DFT results

(101) tetragonal ZnAl8As9 surface (I-4m2) by r²SCAN => surface energy 1.0 J/m2
tetragonal RbCuH2 (P4/mmm) by r²SCAN => density 3.29 g/cm³, energy above competing phases 158 meV/atom, cohesive energy 2.36 eV/atom
Sr3Sn4Se7 (Cm) by r²SCAN+rVV10 => net moment 0.0 μB/atom
Ca6AlSbO2 (Fm-3m), (110) surface by r²SCAN => surface energy 0.9 J/m2
(01-12) rhombohedral KN3 surface (R-3m) by r²SCAN+rVV10 => surface energy 0.2 J/m2
tetragonal GaOCl (P4/nmm) by r²SCAN+rVV10 => density 3.63 g/cm³, energy above competing phases 51 meV/atom, cohesive energy 4.15 eV/atom
wurtzite-stannite Cu2ZnGeS4 (Pmn21) by r²SCAN => energy of formation -0.6 eV/atom
monoclinic BiICl2 (C2) by vdW-DF3-opt2 => net moment 0.0 μB/atom